Q: What does DFT-PBEsol give for Ca<sub>6</sub>CuPtAu [No. 149] (remark: doubtful)?
A: The energy of mixing from Ca6Pt2Au and Ca6Cu2Au in the P-31m structure is -4.902 meV/atom.